With r2SCAN+U, we obtain for LiCoVO4 (Imma) a lesser of the donor's d share of the valence edge and the acceptor's d share of the conduction edge of 61 %.